Computed values

crystal	symmetry	theory	result
CmSiBO5	P31	DFT-r2SCAN	net moment 2.33 μB per formula unit; magnetisation 0.31 T
TiV2W5	I4/mmm	DFT-r2SCAN	volume 15 Å³/atom